{"formula": "SiO2 (amorphous, OH coverage 4.1 nm⁻²)", "case": "reaction (O)2Ta(NMe2)3* + H2O → (O)2Ta(NMe2)2(OH)* + HNMe2 (co-reactant's ligand exchange; following O-H* + Ta(NMe2)5 → O-Ta(NMe2)4* + HNMe2 and then O-H* + O-Ta(NMe2)4* → (O)2Ta(NMe2)3* + HNMe2; the grafted Ta is bonded to two O of the surface), calculated in a cell of 1.45 square nanometers", "xc": "r2SCAN+rVV10", "remark": "one patch of a glass that a learned potential made", "highest occupied level of the slab (before the step, relative to vacuum) [eV]": -5.45, "lowest unoccupied level of the slab (before the step, relative to vacuum) [eV]": -1.56, "change in the cell's outward dipole (at the transition state, from the surface before the step) [e Å]": -0.11}